Calculated properties

fluorinated wurtzite ZnO(10-10), with 11.9 F per nm², Cl atom (bonded to 2 Zn of the surface) of reacted SiMe3Cl (split into C3H9Si (on F) and Cl (on Zn)), coverage 0.75 per nm² | r²SCAN+rVV10 (remark: the surface is metastable, as it has a lower form; other products may be lower) | shortest bond length Cl-Zn (to the surface) 2.29 Å | longest bond length Cl-Zn (to the surface) 2.33 Å | height above the adsorbate-free surface's top heavy atom 0.5 Å